[r2SCAN+rVV10] SrYAgSe3 (P21/m): highest lattice vibrational frequency = 229 cm-1, maximum ωLO(Γ) = 228 cm-1, ⟨ωph⟩ = 124 cm-1, ΘD from the first moment of the phonon DOS = 237 K, largest gap in the vibrational density of states (VDOS) = 0 cm-1, zero-point energy correction = 23.0 meV/atom